Relaxed structures from a DFT study of the reaction HCOOH* → HCO* + OH* on Mo(110) precovered with 6.2 O per nm²

They can include metastable forms and reference structures, such as a clean host or a free molecule. Learned potentials proposed many of the starting structures, and made any amorphous part.

A slab (Mo64O7), relaxed in rev-vdW-DF2 with the first 32 atoms held:
71
Lattice="10.9074 0 0 -3.6358 10.2836 0 0 0 22.5" pbc="T T F"
Mo 0 0 6
Mo 2.727 0 6
Mo 5.454 0 6
Mo 8.181 0 6
Mo -0.909 2.571 6
Mo 1.818 2.571 6
Mo 4.545 2.571 6
Mo 7.272 2.571 6
Mo -1.818 5.142 6
Mo 0.909 5.142 6
Mo 3.636 5.142 6
Mo 6.363 5.142 6
Mo -2.727 7.713 6
Mo 0 7.713 6
Mo 2.727 7.713 6
Mo 5.454 7.713 6
Mo 0.909 1.285 8.226
Mo 3.636 1.285 8.226
Mo 6.363 1.285 8.226
Mo 9.089 1.285 8.226
Mo 0 3.856 8.226
Mo 2.727 3.856 8.226
Mo 5.454 3.856 8.226
Mo 8.181 3.856 8.226
Mo -0.909 6.427 8.226
Mo 1.818 6.427 8.226
Mo 4.545 6.427 8.226
Mo 7.272 6.427 8.226
Mo -1.818 8.998 8.226
Mo 0.909 8.998 8.226
Mo 3.636 8.998 8.226
Mo 6.363 8.998 8.226
Mo -0.901 2.562 10.438
Mo 1.819 2.577 10.419
Mo 4.532 2.569 10.423
Mo 7.273 2.556 10.448
Mo 5.448 7.715 10.44
Mo 2.701 0.025 10.453
Mo 10.895 0.026 10.475
Mo 0.916 5.128 10.497
Mo 3.628 5.131 10.497
Mo 6.362 5.132 10.493
Mo 9.091 5.126 10.49
Mo -0.001 7.713 10.481
Mo 2.729 7.702 10.473
Mo 8.161 7.73 10.459
Mo 1.833 10.266 10.479
Mo 4.565 10.276 10.485
Mo 3.618 1.309 12.578
Mo 6.293 1.335 12.587
Mo 4.512 6.44 12.647
Mo -1.779 8.938 12.621
Mo 0.789 9.079 12.613
Mo 0.897 1.321 12.661
Mo 9.049 1.311 12.692
Mo 0.121 3.824 12.684
Mo 2.825 3.83 12.685
Mo 5.585 3.814 12.706
Mo 8.31 3.829 12.692
Mo -1.04 6.489 12.65
Mo 7.18 6.466 12.67
Mo 3.656 8.946 12.707
Mo 6.352 8.916 12.67
Mo 1.772 6.517 12.812
O 10.542 0.213 13.798
O 7.604 0.399 13.811
O 4.208 4.838 13.829
O 6.941 4.84 13.848
O -1.227 4.858 13.827
O 1.471 4.853 13.847
O 2.095 8.187 13.866
